DFT results

compound  symmetry  method  remark  result
CaPt<sub>2</sub>Sn  P4/mmm  DFT-PBEsol  -  softest optical mode frequency at q = 0 (negative if unstable) 53.76 cm-1
CsAu<sub>2</sub>Cl<sub>2</sub>I  P2<sub>1</sub>/m  DFT (r2SCAN)  without LO-TO splitting  top zone-centre optical mode 220 cm-1